compound & symmetry & system & theory & formation energy ΔEf with the Fermi level at the center of the bandgap [eV] \\
\hline
2H-tungsten disulfide & - & P at the S position, at the chemical potential limit most favorable to the defect & r2SCAN+rVV10 with HSE06 band edges & 0.49 \\
CdZnTe2 & I-42d & interstitial H, in the growth that favours it most & r2SCAN+rVV10 with HSE06 band edges & 2.11 \\